We ran rev-vdW-DF2 on monoclinic BaSn$_3$O$_4$ (space group #8) and found that its mean distance from the Ba site to its 4 nearest neighbours is 2.576 Å.
When orthorhombic Ba$_2$ZrTiO$_6$ (space group #25) (in the unit cell of Pb$_2$ZrTiO$_6$) is calculated with PBE (remark: doubtful), the mean distance from the Ba site to its 4 nearest neighbours is 2.787 Å.